C-site Nb (NbC) in 3C-silicon carbide in F$\bar{4}$3m, No. 216 (charge state +1, off-center Nb, free-carrier scattering neglected) was studied in HSE06 (partly with r2SCAN force constants) + T-matrix and Boltzmann transport (remark: the same calculation in r2SCAN missed its lab check on dopants that give free carriers; the defect's scattering is probably a little low; may not be converged in the phonon mesh; rough, as it's largely extrapolated to long waves; from a small supercell, whose images affect the defect strongly), where its phononic thermal conductivity at 300 K with 1 × 10²¹ defects per cubic centimetre equals 57.2 W/mK.